Task: estimate the MGGAC result for Hf₄InGaN₂ (P6̄m2).
Answer: density of states within about 0.4 eV of the Fermi level 0.314 states/eV per atom

Task: estimate the r2SCAN meta-GGA result for Ge2Si13C (Cm).
Answer: density of states within about 0.4 eV of the Fermi level 0.043 states/eV per atom

Q: What does GGA-PBEsol give for Sc₃HfCu₂ (P4/mmm)?
A: The density of states within about 0.4 eV of the Fermi level is 1.004 states/eV per atom.

Task: estimate the BEEF-vdW result for ZrRuSi (P21/m).
Answer: density of states within about 0.4 eV of the Fermi level 0.521 states/eV per atom

Q: What does GGA-PBEsol give for BaIrS₂ (Cmcm)?
A: The density of states within about 0.4 eV of the Fermi level is 0.455 states/eV per atom and the highest zone-centre vibration of the computed cell is 401.9 cm⁻¹.

Q: What does HSE03 give for the neutral Hf vacancy (V_Hf) (site 2 of 2) in ordered Hf₀.₆Ti₀.₄C (Immm) (30-atom cell)?
A: The density of states within about 0.4 eV of the Fermi level is 0.223 states/eV per atom.

Task: estimate the r2SCAN+SOC result for a Sn-on-Sb substitution (Sn_Sb) in Ca₆NiSb₂ (P6̄2m) (1 in 12).
Answer: density of states within about 0.4 eV of the Fermi level 0.574 states/eV per atom

Q: What does HSE06 hybrid DFT give for a C-on-P substitution (C_P) in Y₆SbP₂Se₃ (P1̄) (1 in 6)?
A: The density of states within about 0.4 eV of the Fermi level is 0.258 states/eV per atom.